First-principles data

amorphous InGaZnO4 with a low mass density of 5.24 g cm⁻³, H atom (neighbours Ga at 1.65 Å (which has 4 O), Zn at 1.75 Å (3 O); nearest O at 2.80 and 2.82 Å) at an O vacancy holding one H (charge 0; as H on metal; the missing O was bonded to 1 In, 1 Ga and 1 Zn; nearest metals Ga at 1.7 Å, Zn at 1.9 Å, Zn at 2.9 Å, In at 3.1 Å and In at 3.6 Å) by r²SCAN (remark: a learned potential made the glass; it may ionize in a larger cell) -> s-channel spin population in the atom's projector augmented-wave sphere 0.002 electrons
amorphous phase of In-Ga-Zn-O with 1:1:2 cation stoichiometry, Ga atom (neighbours O at 1.82, 1.85 and 1.86 Å; nearest metal Ga at 3.04 Å; 1.89 Å from the defect) with the most spin in its sphere at an O vacancy holding one H (charge 0; as H on metal; the missing O was bonded to 2 Ga and 1 Zn; nearest metals Ga at 1.9 Å, Zn at 2.5 Å, Ga at 2.7 Å, Zn at 3.1 Å and Zn at 3.2 Å) by r²SCAN (remark: a learned potential made the glass; this form is never the stable one in HSE06) -> s-channel spin population in the atom's projector augmented-wave sphere 0.108 electrons, p-projected spin density integrated over the atomic PAW sphere 0.115 electrons, on-site d spin population (PAW sphere) 0.004 electrons
amorphous phase of In-Ga-Zn-O with 1:3:6 cation stoichiometry, Zn atom (neighbours O at 1.88, 1.93 and 2.00 Å; nearest metal Zn at 2.63 Å; 1.56 Å from the defect) at an O vacancy holding one H (charge 0; as H on metal; the missing O was bonded to 1 Ga and 3 Zn; nearest metals Zn at 1.6 Å, Zn at 1.7 Å, Zn at 1.8 Å, Zn at 3.5 Å and Zn at 3.5 Å) by r²SCAN (remark: a learned potential made the glass; this form is never the stable one in HSE06) -> s-channel spin population in the atom's projector augmented-wave sphere 0.012 electrons, p-projected spin density integrated over the atomic PAW sphere 0.034 electrons, on-site d spin population (PAW sphere) 0.030 electrons
amorphous Ga-Zn oxide (Ga:Zn = 1:5), Zn atom (neighbours O at 1.93, 2.05, 2.12 and 2.13 Å; H at 1.70 Å; nearest metal Zn at 3.04 Å; 1.7 Å from the defect) at interstitial H (charge 0; as H on metal; nearest metals Zn at 1.7 Å, Zn at 1.7 Å, Ga at 2.9 Å, Zn at 3.0 Å and Zn at 3.1 Å) by LAK on r2SCAN geometries (remark: a learned potential made the glass; the structure isn't a minimum in HSE06; this form is never the stable one in HSE06) -> s-channel spin population in the atom's projector augmented-wave sphere -0.008 electrons, p-projected spin density integrated over the atomic PAW sphere -0.011 electrons, on-site d spin population (PAW sphere) 0.100 electrons
amorphous phase of In-Ga-Zn-O with 1:3:2 cation stoichiometry, O atom (neighbours Ga at 1.90 Å (which has 3 O), Ga at 1.92 Å (5 O), Zn at 2.04 Å (4 O); 3.08 Å from the defect) at an O vacancy holding one H (charge 0; as H on metal; the missing O was bonded to 2 Ga and 1 Zn; nearest metals Ga at 1.6 Å, Ga at 1.9 Å, Zn at 2.2 Å, Ga at 3.2 Å and Ga at 3.3 Å) by LAK on r2SCAN geometries (remark: a learned potential made the glass; this form is never the stable one in HSE06) -> s-channel spin population in the atom's projector augmented-wave sphere 0.006 electrons, p-projected spin density integrated over the atomic PAW sphere 0.081 electrons
amorphous phase of In-Ga-Zn-O with 1:2:1 cation stoichiometry, H atom (neighbours Zn at 1.78 Å (which has 4 O); nearest O at 2.42 and 2.43 Å) with the most spin in its sphere at interstitial H (charge 0; as H on metal; nearest metals Zn at 1.8 Å, Ga at 2.5 Å, Ga at 2.9 Å, Ga at 3.0 Å and Ga at 3.1 Å) by HSE06 on r2SCAN geometries (remark: a learned potential made the glass; this form is never the stable one in HSE06) -> s-channel spin population in the atom's projector augmented-wave sphere 0.310 electrons
amorphous ternary oxide containing gallium and zinc in a mole ratio of 1 to 1, O atom (neighbours Zn at 1.91 Å (which has 2 O), Zn at 2.00 Å (4 O), Zn at 2.03 Å (5 O), Zn at 2.05 Å (4 O); 3.24 Å from the defect) at an O vacancy holding one H (charge 0; as H on metal; the missing O was bonded to 2 Ga and 2 Zn; nearest metals Zn at 1.9 Å, Ga at 2.1 Å, Ga at 2.1 Å, Zn at 2.3 Å and Zn at 3.2 Å) by r²SCAN (remark: a learned potential made the glass; this form is never the stable one in HSE06) -> s-channel spin population in the atom's projector augmented-wave sphere 0.004 electrons, p-projected spin density integrated over the atomic PAW sphere 0.060 electrons
non-crystalline Ga2O3, Ga atom (neighbours O at 1.85, 1.85, 1.89 and 1.91 Å; nearest metal Ga at 2.99 Å; 4.38 Å from the defect) at an O vacancy (charge +1; the missing O was bonded to 3 Ga; nearest metals Ga at 1.8 Å, Ga at 1.9 Å, Ga at 2.6 Å, Ga at 3.1 Å and Ga at 3.5 Å) by LAK on r2SCAN geometries (remark: a learned potential made the glass; this form is never the stable one in HSE06) -> s-channel spin population in the atom's projector augmented-wave sphere 0.004 electrons, p-projected spin density integrated over the atomic PAW sphere 0.004 electrons, on-site d spin population (PAW sphere) 0.001 electrons
amorphous phase of In-Ga-Zn-O with 2:1:1 cation stoichiometry, In atom (neighbours O at 1.99, 2.06, 2.10 and 2.24 Å; nearest metal Ga at 3.15 Å; 2.25 Å from the defect) at an O vacancy (charge +1; the missing O was bonded to 1 In, 1 Ga and 1 Zn; nearest metals Ga at 1.8 Å, In at 2.3 Å, Zn at 2.6 Å, Ga at 3.4 Å and Zn at 3.5 Å) by HSE06 on r2SCAN geometries (remark: a learned potential made the glass; it may ionize in a larger cell; this form is never the stable one in HSE06) -> s-channel spin population in the atom's projector augmented-wave sphere 0.019 electrons, p-projected spin density integrated over the atomic PAW sphere 0.015 electrons, on-site d spin population (PAW sphere) 0.007 electrons
amorphous ternary oxide containing gallium and zinc in a mole ratio of 1 to 2, Zn atom (neighbours O at 1.88, 1.95, 2.00 and 2.02 Å; nearest metal Ga at 2.56 Å; 3.62 Å from the defect) at an O vacancy holding one H (charge 0; as H on metal; the missing O was bonded to 1 Ga and 2 Zn; nearest metals Zn at 1.4 Å, Zn at 2.0 Å, Ga at 2.6 Å, Ga at 3.2 Å and Zn at 3.5 Å) by LAK on r2SCAN geometries (remark: a learned potential made the glass; this form is never the stable one in HSE06) -> s-channel spin population in the atom's projector augmented-wave sphere -0.002 electrons, p-projected spin density integrated over the atomic PAW sphere -0.003 electrons, on-site d spin population (PAW sphere) 0.000 electrons
amorphous phase of In-Ga-Zn-O with 1:4:1 cation stoichiometry, O atom (neighbours Ga at 1.81 Å (which has 4 O), Zn at 1.92 Å (4 O), Zn at 1.98 Å (5 O); 2.43 Å from the defect) at interstitial H (charge 0; as H on metal; nearest metals Zn at 1.7 Å, Zn at 1.8 Å, Ga at 2.9 Å, Ga at 3.0 Å and In at 3.1 Å) by LAK on r2SCAN geometries (remark: a learned potential made the glass; the structure isn't a minimum in HSE06; this form is never the stable one in HSE06) -> s-channel spin population in the atom's projector augmented-wave sphere 0.005 electrons, p-projected spin density integrated over the atomic PAW sphere 0.116 electrons
amorphous In-Ga-Zn oxide (In:Ga:Zn = 3:1:2), O atom (neighbours Zn at 2.04 Å (which has 5 O), Zn at 2.08 Å (5 O), In at 2.13 Å (4 O), In at 2.18 Å (6 O); 2.88 Å from the defect) at an O vacancy (charge +1; the missing O was bonded to 3 In; nearest metals In at 2.1 Å, In at 2.3 Å, In at 3.0 Å, Zn at 3.4 Å and Zn at 3.4 Å) by HSE06 on r2SCAN geometries (remark: a learned potential made the glass; it may ionize in a larger cell; this form is never the stable one in HSE06) -> s-channel spin population in the atom's projector augmented-wave sphere 0.006 electrons, p-projected spin density integrated over the atomic PAW sphere 0.040 electrons
amorphous In-Ga-Zn oxide (In:Ga:Zn = 1:1:4), H atom (neighbours Zn at 1.72 Å (which has 3 O), Zn at 1.76 Å (4 O); nearest O at 2.41 and 2.44 Å) at interstitial H (charge 0; as H on metal; nearest metals Zn at 1.7 Å, Zn at 1.8 Å, Ga at 3.1 Å, Ga at 3.2 Å and Zn at 3.7 Å) by LAK on r2SCAN geometries (remark: a learned potential made the glass; the structure isn't a minimum in HSE06; this form is never the stable one in HSE06) -> s-channel spin population in the atom's projector augmented-wave sphere 0.161 electrons